formula	symmetry	case	theory	remark	result
hydroxylated monoclinic HfO2(-111), with 2.3 terminal OH, 2.3 bridging OH and 2.3 H2O per nm²	-	surface Hf atom (bonded to 7 O; 2.6 Å below the surface's top heavy atom; one of 9 alike)	HSE06 ΔSCF on r²SCAN+rVV10 geometries	its lab check passed, but had no case like this; less sure for a transition metal in a compound	Hf 4f7/2 core-level shift with respect to the substrate line 0.20 eV
an O vacancy with 2 N in place of 2 O beside it near the interface of amorphous Al2O3 on amorphous InGaZnO4	-	0.7 Å into the amorphous InGaZnO4 from interface 2	r2SCAN	one site in one model; a metastable level in HSE06; the glass itself may hold the carrier; the defect moves or rebonds away from this site; includes a wider rearrangement of the stack; the same calculation in HSE06 missed its lab check	+2/+1 trap level above the valence band edge of amorphous InGaZnO4 0.67 eV; +1/0 trap level above the valence band edge of amorphous InGaZnO4 1.25 eV
amorphous InGaZnO4 with a low mass density of 4.75 g cm⁻³	-	O atom (bonded to 2 In and 2 Ga; 3.70 Å from the defect) at interstitial H (charge -1; as H on metal; nearest metals Ga at 1.5 Å, In at 3.0 Å, Ga at 3.2 Å, Ga at 3.4 Å and Ga at 3.5 Å)	r2SCAN	such values missed their lab check; a learned potential made the glass; usually not the lowest form at this charge; the sign means little, as η is near 1	C_Q(¹⁷O) -2.19 MHz; EFG asymmetry parameter η 0.99
SrAu2Sn2	P4/nmm	r2SCAN structure	LAK + Boltzmann transport with a constant mean free path	the same calculation in r2SCAN missed its lab check	295 K ordinary Hall coeff. (low field, B along a, − for electrons, + for holes) 4.84 ×10⁻¹⁰ m³/C; ordinary part of the weak-field Hall coefficient at 295 K for H//c (R_H < 0 if electron-like) -1.26 ×10⁻¹⁰ m³/C; orientation-averaged normal Hall coefficient at 295 K (low field, negative for n-type conduction) 2.81 ×10⁻¹⁰ m³/C
boron nitride	F-43m	O_i defect, neutral charge state, defect density 1×10²⁰ cm⁻³	HSE06 (partly with r²SCAN force constants) + T-matrix and Boltzmann transport	the same calculation in r2SCAN missed its lab check; from a small supercell, whose images affect the defect strongly	κ_L at 200 K 837 W/m·K; κ_L at 400 K 373 W/m·K; κ_L at 600 K 303 W/m·K
hydroxylated alpha-phase Al2O3 (0001) with 15.3 × 10¹⁴ bridging OH groups per cm²	-	C atom (bonded to 3 H and C; one of 4 alike) of intact adsorbed Zr(NEtMe)4, surface concentration Γ = 0.73 nm⁻²	r²SCAN on r²SCAN+rVV10 geometries	-	ground-state q_Bader(C) -0.05 e; Bader charge on core-ionised C, counting the hole's positive charge -1.13 e; Bader electrons gained by the adsorbate upon core-hole creation (overestimates the charge transfer) 0.08; spread of initial-state C 1s binding-energy shifts over like sites (maximum minus minimum) 0.18 eV
surface-bound CH3CO on aluminum-terminated RuAl(100)	-	-	optB88-vdW//rev-vdW-DF2	the same calculation in rev-vdW-DF2 missed its lab check	formation energy taking CH4(g), H2O(g) and H2(g) as reference states 1.29 eV
gaseous Zr(C13H19)(C7H7) (C13H19 has SMILES C=C(C)[CH-]C1=CCC2CC1C2(C)C, C7H7 has SMILES C1=CC=C[CH-]C=C1)	-	from the crystal with space group P212121, 4 formula units per primitive cell	r²SCAN on an unrelaxed geometry taken from a crystal	-	energy of the S = 1 state relative to the S = 0 state 186 kJ/mol
gas-phase dissociative ionization e⁻ + Al(NMe2) → Al⁺ + NMe2 + 2 e⁻	-	-	ωB97M-V//ωB97X-D3(BJ)	not checked against measurements	0 K thermochemical limit for the reaction 9.46 eV
gaseous TiCl3(NHMe)	-	name: trichloro(methylamido)titanium	B2GP-PLYP-D3(BJ)//ωB97X-D3(BJ)	not checked against measurements; the ion is at best metastable	adiabatic ionization energy 9.16 eV
Cu	Fm-3m	free-standing 0.18 nm thick (100) film, 1 atomic layer	r2SCAN	this method missed its lab check on elements' work functions	work function Φ 4.98 eV
Al adatom on Al/Cu-terminated D513 Cu2Al3(10-10)	-	unreconstructed, termination with the lowest surface energy	PBEsol	the same calculation in r2SCAN missed its lab check on pure metals' adatoms; this ideal face wouldn't be stable in equilibrium	barrier height for migration along the [010] direction 1.13 eV; E_m⊥, migration barrier perpendicular to the [010] direction 0.70 eV